At the DFT-HSE06 level, the (001) surface plane of V$_4$SbSe$_8$ (F$\bar{4}$3m) (film 5.1 angstroms in thickness) shows an average DOS within approximately ±0.2 eV of the Fermi level of 0.114 states/eV per atom, a spin polarisation in the vicinity of the Fermi level of 28.12 % and a maximum atom-resolved spin moment of 2.008 μ_B.

According to DFT-PBEsol, the (010) surface plane of MgNi$_5$P$_2$ (Immm) (film 6.4 angstroms in thickness) has an average DOS within approximately ±0.2 eV of the Fermi level of 0.897 states/eV per atom.

At the DFT-HSE06 level, the (010) surface plane of Y$_2$NiGe$_6$ (Amm2) (film 7.9 angstroms in thickness) (remark: doubtful) shows an average DOS within approximately ±0.2 eV of the Fermi level of 0.328 states/eV per atom.

At the DFT-r2SCAN level, the (110) surface plane of ScRu$_2$Bi (Fm$\bar{3}$m) (film 4.5 angstroms in thickness) shows an average DOS within approximately ±0.2 eV of the Fermi level of 0.788 states/eV per atom.

At the DFT-PBEsol level, a slab cut parallel to the (100) plane of BaRuIrAs$_2$ (thickness of about 8 Å, with substitution of the outermost Ru by Cu) shows an average DOS within approximately ±0.2 eV of the Fermi level of 0.403 states/eV per atom.

According to GAM, MgZr5Zn4 (P4/mmm) has an average DOS within approximately ±0.2 eV of the Fermi level of 0.410 states/eV per atom.

According to DFT-HSE06, the (100) surface plane of CoPtPdNi (I$\bar{4}$m2) (film 5.6 angstroms in thickness) has an average DOS within approximately ±0.2 eV of the Fermi level of 0.283 states/eV per atom and a maximum atom-resolved spin moment of 2.562 μ_B.

At the DFT-HSE06 level, the (101) surface plane of Ti$_4$NbGe$_3$ (I4/mcm) (film 11.3 angstroms in thickness) shows an average DOS within approximately ±0.2 eV of the Fermi level of 0.527 states/eV per atom.

According to r2SCAN+SOC, the (11$\bar{2}$0) surface plane of TaWMo$_2$P$_4$ (P3m1) (film 4.8 angstroms in thickness) has an average DOS within approximately ±0.2 eV of the Fermi level of 0.437 states/eV per atom.

At the r2SCAN+rVV10 level, the (111) surface of La6NiSn2 (Fm-3m) (11.7 Å film) shows an average DOS within approximately ±0.2 eV of the Fermi level of 1.279 states/eV per atom.

At the HISS+SOC level, the (110) surface of Ta2NbRu (Fm-3m) (11.3 Å film) shows an average DOS within approximately ±0.2 eV of the Fermi level of 0.605 states/eV per atom.

According to HSE12s, the (110) surface plane of Y$_2$RuCo (Fm$\bar{3}$m) (film 14.1 angstroms in thickness) (remark: doubtful: the cells may be in different spin or electronic states, so their differences needn't come from the stated change) has an average DOS within approximately ±0.2 eV of the Fermi level of 0.534 states/eV per atom.

At the DFT-PBEsol level, the (11$\bar{2}$0) surface plane of Sr$_2$CuSi (R3m) (film 10.4 angstroms in thickness) shows an average DOS within approximately ±0.2 eV of the Fermi level of 0.752 states/eV per atom.

At the DFT-PBEsol level, the (101) surface plane of Nb$_4$NiP (P4/mcc) (film 3.8 angstroms in thickness) shows an average DOS within approximately ±0.2 eV of the Fermi level of 0.982 states/eV per atom.

According to DFT-HSE06, the (11$\bar{2}$0) surface plane of CoNi$_3$ (P$\bar{6}$m2) (film 7.4 angstroms in thickness) (remark: doubtful: the cells may be in different spin or electronic states, so their differences needn't come from the stated change) has an average DOS within approximately ±0.2 eV of the Fermi level of 0.207 states/eV per atom, a spin polarisation in the vicinity of the Fermi level of 12.54 % and a maximum atom-resolved spin moment of 2.207 μ_B.

At the HSE12s level, Ba$_2$AuCu (Fm$\bar{3}$m) shows an average DOS within approximately ±0.2 eV of the Fermi level of 0.833 states/eV per atom and a Fermi velocity averaged over the Fermi surface of 5.545 10⁵ m/s.

At the DFT (LDA) level, the (010) surface plane of PdCu$_4$ (C2/m) (film 3.7 angstroms in thickness) shows an average DOS within approximately ±0.2 eV of the Fermi level of 0.350 states/eV per atom.

At the DFT-PBEsol level, the (001) surface plane of BaZnSn$_2$ (Cmcm) (film 9.5 angstroms in thickness) shows an average DOS within approximately ±0.2 eV of the Fermi level of 0.550 states/eV per atom.

At the r2SCAN+SOC level, the (001) surface of ZrGe (Pnma) (10.7 Å film) shows an average DOS within approximately ±0.2 eV of the Fermi level of 0.449 states/eV per atom.

At the DFT (LDA) level, the (110) surface plane of Sr$_4$Mg$_3$Ag (P4/mmm) (film 11.4 angstroms in thickness) (remark: doubtful) shows an average DOS within approximately ±0.2 eV of the Fermi level of 0.831 states/eV per atom.

At the DFT-HSE06 level, the (110) surface plane of RuPt$_5$Pd$_4$ (P4/mmm) (film 3.9 angstroms in thickness) shows an average DOS within approximately ±0.2 eV of the Fermi level of 0.824 states/eV per atom.

At the optB86b-vdW level, the (001) surface plane of Pd$_6$Cu$_2$Ge (C2/m) (film 15.4 angstroms in thickness) shows an average DOS within approximately ±0.2 eV of the Fermi level of 0.543 states/eV per atom.

According to HISS, the (10-10) surface of Sc2TeSe (R-3m) (11.4 Å film) has an average DOS within approximately ±0.2 eV of the Fermi level of 0.500 states/eV per atom.

At the DFT-PBEsol level, the (010) surface plane of La$_2$PtSn$_2$ (C2/m) (film 4.6 angstroms in thickness) shows an average DOS within approximately ±0.2 eV of the Fermi level of 0.706 states/eV per atom.

At the DFT-r2SCAN level, the (11$\bar{2}$0) surface plane of ordered Hf$_{1.5}$Zr$_{0.5}$CSn (P3m1) (film 5.0 angstroms in thickness) (remark: doubtful) shows an average DOS within approximately ±0.2 eV of the Fermi level of 0.572 states/eV per atom.

According to DFT-HSE06, Rh$_2$Zn (I4/mmm) has an average DOS within approximately ±0.2 eV of the Fermi level of 0.639 states/eV per atom and a Fermi velocity averaged over the Fermi surface of 4.810 10⁵ m/s.

According to DFT-r2SCAN, a slab cut parallel to the (110) plane of RhPt$_2$Ni$_2$Al$_5$ (ca. 8 Å thick, in the ordered crystal's own setting) has an average DOS within approximately ±0.2 eV of the Fermi level of 0.393 states/eV per atom.

At the vdW-DF2 level, a slab cut parallel to the (10$\bar{1}$0) plane of Zr$_3$Mn$_3$Ge$_2$Si (≈11-Å-thick layer with the outermost Ge substituted by Ga, indices in the ordered crystal's lattice basis) shows an average DOS within approximately ±0.2 eV of the Fermi level of 0.942 states/eV per atom, a spin polarisation in the vicinity of the Fermi level of -9.19 % and a maximum atom-resolved spin moment of 2.743 μ_B.

At the HISS level, the (0001) surface plane of Co (P6/mmm) (film 3.2 angstroms in thickness) (remark: doubtful: the cells may be in different spin or electronic states, so their differences needn't come from the stated change) shows an average DOS within approximately ±0.2 eV of the Fermi level of 0.262 states/eV per atom, a spin polarisation in the vicinity of the Fermi level of 6.16 % and a maximum atom-resolved spin moment of 2.002 μ_B.

At the DFT-r2SCAN level, PdNi2Al3 (P4/mmm) shows an average DOS within approximately ±0.2 eV of the Fermi level of 0.379 states/eV per atom.

At the DFT-PBEsol level, Ta$_2$NbMo$_3$ (P4/mmm) shows an average DOS within approximately ±0.2 eV of the Fermi level of 0.633 states/eV per atom, a VRH shear modulus G of 92.56 GPa, an E$_{VRH}$ of 246.4 GPa, an elastic tensor component C$_{11}$ of 417.3 GPa, an elastic tensor component C$_{12}$ of 157.6 GPa and an elastic tensor component C$_{13}$ of 156.6 GPa.

At the N12 level, La2IrPd (P21/m) shows an average DOS within approximately ±0.2 eV of the Fermi level of 0.602 states/eV per atom.